According to phonons alone in PBEsol, with the spins held in order, at 300 K, FeCo4Ni in P-6 has a ρ$_{ph}$(300 K) of 3.93 uOhm cm and an electron mean free path due to electron-phonon scattering at 300 K of 44.8 nm.
According to phonons alone in r2SCAN, at 300 K, rhombohedral C$_3$GaInTi$_4$Zr in R3m, rhombohedral (spin-orbit: if heavy) has a ρ$_{ph}$(300 K) of 16.57 uOhm cm and an electron mean free path λ at 300 K (r2SCAN, with any SOC correction) of 12.9 nm.
At the phonons alone in PBEsol, with the spins held in order, at 300 K level, tetragonal Co$_4$Fe$_3$ in I4/mmm, tetragonal shows a ρ$_{ph}$(300 K) of 2.38 uOhm cm and an electron mean free path due to electron-phonon scattering at 300 K of 63.2 nm.
At the phonons alone in r2SCAN, at 300 K level, cubic AlS$_3$Y$_4$ in Pm$\bar{3}$m, cubic (spin-orbit: if heavy) shows a ρ$_{ph}$(300 K) of 21.14 uOhm cm and an electron mean free path λ at 300 K (r2SCAN, with any SOC correction) of 16.7 nm.
According to phonons alone in r2SCAN, at 300 K, tetragonal S$_4$SeY$_5$ in I4/m, tetragonal (spin-orbit: if heavy) has a ρ$_{ph}$(300 K) of 34.83 uOhm cm and an electron mean free path λ at 300 K (r2SCAN, with any SOC correction) of 3.7 nm.
At the the Boltzmann equation for a metal (on r2SCAN's electron-phonon coupling, with PBEsol's spin-orbit correction) level, rhombohedral C$_7$Ti$_3$W$_4$ in R$\bar{3}$m, rhombohedral (spin-orbit: if heavy) shows a ρ$_{ph}$(300 K) of 31.68 uOhm cm, a r2SCAN electron-phonon resistivity at 300 K in the lowest-resistivity direction, including any SOC correction of 22.10 uOhm cm, a resistivity anisotropy ρ$_{max}$/ρ$_{min}$ (r2SCAN, with any spin-orbit correction) of 10.84, an electron mean free path λ at 300 K (r2SCAN, with any SOC correction) of 21.7 nm, an electron transport relaxation time τ$_{tr}$ at 300 K (Drude model, r2SCAN, incl. any SOC correction) of 39.3 fs and a line resistivity at 8 nm linewidth and 300 K (square cross-section, r2SCAN with any spin-orbit coupling correction) of 55.1 uOhm cm.
At the phonons alone in r2SCAN, at 300 K level, trigonal Al$_2$GaNi$_2$ in P3m1, trigonal (spin-orbit: if heavy) shows a ρ$_{ph}$(300 K) of 5.43 uOhm cm and an electron mean free path λ at 300 K (r2SCAN, with any SOC correction) of 27.4 nm.
At the the Boltzmann equation for a metal (on r2SCAN's electron-phonon coupling, with PBEsol's spin-orbit correction) level, orthorhombic Al$_3$GaNb$_4$Ta$_2$ in Amm2, orthorhombic (spin-orbit: if heavy) shows a ρ$_{ph}$(300 K) of 19.40 uOhm cm, a r2SCAN electron-phonon resistivity at 300 K in the lowest-resistivity direction, including any SOC correction of 10.16 uOhm cm, a resistivity anisotropy ρ$_{max}$/ρ$_{min}$ (r2SCAN, with any spin-orbit correction) of 3.52, an electron mean free path λ at 300 K (r2SCAN, with any SOC correction) of 10.9 nm, an electron transport relaxation time τ$_{tr}$ at 300 K (Drude model, r2SCAN, incl. any SOC correction) of 20.7 fs and a line resistivity at 8 nm linewidth and 300 K (square cross-section, r2SCAN with any spin-orbit coupling correction) of 18.8 uOhm cm.